First-principles data

Re [P6$_3$/mmc, No. 194], free-standing 2.95 nm thick (10-11) film, 28-atomic-layer slab, Re-terminated on both sides with an unrelaxed first interlayer spacing of 0.35 Å by r²SCAN -> relaxed d_1,2 (top layer = 1) 0.319 Å, relaxed d_2,3 (top layer = 1) 1.724 Å, relaxed d_3,4 (top layer = 1) 0.281 Å